Simulation summary

Within HSE06, the C_Si–V_Si complex in 4H-carborundum (4H polytype, charge -2, spin 1, on the hexagonal site of Si and the quasi-cubic site of Si, about C1 symmetry, nucleus: C with 3 Si at 1.82 to 1.83 Å, 3.42 Å from the atom with the most spin) is found to have an isotropic ¹³C hyperfine coupling a of 54.7 MHz, an axial ¹³C hyperfine coupling b (A∥ = a + 2b) of 24.8 MHz, a net spin on the atom (in its Voronoi cell) of 0.566 electrons, a net s spin on the atom (in its PAW sphere) of 0.025 electrons and a net p spin on the atom (in its PAW sphere) of 0.283 electrons.
Sb-for-Mo substitution in a freestanding 2H-phase MoTe2 monolayer was studied in HSE06 (remark: such sites, shapes and spins missed their lab check), where its distance from the Sb atom to its nearest neighbour, Te (charge -1) equals 2.85 Å, its Bader charge of the Sb atom (charge -1) equals 0.76 e, its distance from the Sb atom to its nearest neighbour, Te (charge -2) equals 2.89 Å and its Bader charge of the Sb atom (charge -2) equals 0.76 e.
An O atom (neighbours Ga at 1.82 Å (which has 4 O), Zn at 1.92 Å (4 O), In at 2.05 Å (5 O)) in underdense amorphous InGaZnO4 of density 4.75 g/cm³ (quenched, defect-free, sample ID 3, 1 eV broadening applied, energy calibrant: measured ZnO peak) was studied in r2SCAN with half a core hole (remark: not checked against measurements; a learned potential made the glass), where its peak cross-section of the O K-edge absorption (1st of 3 peaks) equals 1.15 Mb, its peak cross-section of the O K-edge absorption (2nd of 3 peaks) equals 0.51 Mb and its peak cross-section of the O K-edge absorption (3rd of 3 peaks) equals 0.55 Mb.
Within ωB97M-V//ωB97X-D3(BJ), the gas-phase dissociative electron attachment e⁻ + TaCl5(NMe3) → TaCl5⁻ + NMe3 (remark: not checked against measurements) is found to have a thermochemical threshold energy at 0 K of -1.62 eV.
Within transition-state theory on rev-vdW-DF2//r2SCAN+rVV10, the reaction Mo(CO)6 → Mo(CO)5* + CO at a full inhibitor layer of bis(dimethylamino)dimethylsilane (bound by SiMe2(NMe2)2 + H* → SiC4H12N* + C2H7N; 2.1 per nm²), less one molecule per cell, on a-SiO2 with an OH site density of 4.1 sites/nm² (at a gas pressure of 10 Pa, in a 1.45 nm² simulation cell) (remark: not checked against measurements; one patch of a glass that a learned potential made; the reference layer relaxed to a lower form; the slab has a lower form; with estimated vibrations) is found to have a log10 of the net rate per site in s⁻¹, ignoring competing reactions (150 °C) of -12.4, a log10 of the net rate per site in s⁻¹, ignoring competing reactions (250 °C) of -10.0 and a log10 of the net rate per site in s⁻¹, ignoring competing reactions (350 °C) of -8.3.
Within ωB97M-V//PBE0-D3(BJ), gaseous CoCp(C2H4)(CO) is found to have a ground-state spin multiplicity of 1.
Within transition-state theory on optB88-vdW//r2SCAN+rVV10, the reaction C8H17S* → C8H17* + S* at a full inhibitor layer of 1-octanethiol (bound by OctSH → C8H17S* + ½ H2; 6.1 per nm²) on clean copper (111) surface (cell footprint 1.48 nm²) (remark: r2SCAN+rVV10 missed its lab check on layers' densities and losses; the products may lie far above their lowest places) is found to have a log10 of the reverse rate constant in s⁻¹ (250 °C) of 12.0.
N interstitial in an amorphous Al2O3 stack sandwiched between TiN(001) electrodes, with 5.2 more O atoms per nm² (d = 1.0 Å from the electrode's outermost plane, interface 1, 8.6×10¹³ cm^-2) was studied in LAK (remark: one site in one model; includes another atom's leaving its site; not checked against measurements), where its formation energy at the electrode's Fermi level (against N2 molecules) equals 1.51 eV.
Within B2GP-PLYP-D3(BJ)//ωB97X-D3(BJ), the gas-phase electron-impact dissociative ionization e + RuFCl2 → RuCl2⁺ + F + 2e (remark: not checked against measurements; an electronic state is unsure) is found to have a thermochemical threshold energy at 0 K of 12.88 eV.
polar orthorhombic (Pca21) Hf0.5Zr0.5O2 with Er on 6.25% of the cation sites and compensating vacancies on 1.56% of the O sites ((111) film at +2% biaxial strain, one quasi-random Hf15Zr15Er2O63 cell) was studied in r2SCAN+rVV10, where its volume per cation site equals 34.58 Å³, its mean polar displacement of the anions from their fluorite sites equals 0.249 Å and its mean in-plane stress (positive if tensile) equals 6.4 GPa.
Ta at the symmetric Σ3 (111)[1-10] tilt GB in body-centered cubic Mo (substitutional solute on the Mo site, 2.91 atoms nm⁻²) was studied in PBEsol + Landauer transport (remark: the same calculation in r2SCAN missed its lab check on pure metals' clean boundaries; the solute hardly binds there; the solute's site lies off the boundary plane; may not be converged), where its specific resistance added to the clean boundary's equals 0.013 fΩ m², its specific resistance equals 0.785 fΩ m², its mean electron reflection probability equals 49.6 % and its Landauer conductance per area equals 0.6313 ×10¹⁵ S/m².
Within r2SCAN-D4//PBE0-D3(BJ), the gas-phase reaction ZnEt2(CO) → ZnEt2 + CO (remark: not checked against measurements; a ligand is only loosely held) is found to have a bond dissociation enthalpy at 298 K of 5.6 kJ/mol.
the Au-Be compound Au2Be (No. 139) was studied in r2SCAN (remark: not checked against measurements), where its product ρλ of resistivity and mean free path (constant mean free path, along a) equals 8.70 ×10⁻¹⁶ Ω m², its product ρλ of resistivity and mean free path (constant mean free path, along c) equals 8.62 ×10⁻¹⁶ Ω m² and its product ρλ of resistivity and mean free path (constant mean free path, averaged over directions) equals 8.67 ×10⁻¹⁶ Ω m².
a parallel bilayer of InSe in AbbA BccB stacking (sites lettered from the bottom, anions in capitals) was studied in rev-vdW-DF2 with spin-orbit coupling (remark: not checked against measurements), where its valence band maximum relative to the vacuum above (at 0.19 of the way from Γ to K) equals -5.820 eV, its share of the valence band maximum on layer 1 from the bottom equals 50 %, its share of the valence band maximum on layer 2 from the bottom equals 50 %, its conduction band minimum relative to the vacuum above (at Γ) equals -4.885 eV, its share of the conduction band minimum on layer 1 from the bottom equals 48 % and its share of the conduction band minimum on layer 2 from the bottom equals 52 %.
A C atom (in C11H21O2; bonded to 3 H and C; one of 6 alike) of reacted 2,2,6,6-tetramethyl-3,5-heptanedione (enol) (turned into C11H21O2 (with H from the slab, on Si)) on H–Si(100)(2×1) with one Si–H bond per dimer atom (surface coverage 0.42 nm⁻²) was studied in HSE06 ΔSCF on r2SCAN+rVV10 geometries (remark: not checked against measurements; other products may be lower), where its core-level C 1s binding-energy shift (relative to C bonded to 3 H and C in gaseous Hthd, 1.54 Å from its heavy neighbour) equals -0.97 eV.
Within RPBE on r2SCAN geometries, a substitutional silver impurity at the nitrogen site in trigonal diniobium nitride (P-31m, trigonal) (most stable of the symmetry-inequivalent sites, chemical-potential limits from the pure elements or the onset of spontaneous vacancies, other compounds neglected) (remark: not checked against measurements) is found to have a solution energy (Nb-rich, Ag from bulk Ag) of 5.70 eV and a solution energy (N-rich, Ag from bulk Ag) of 8.14 eV.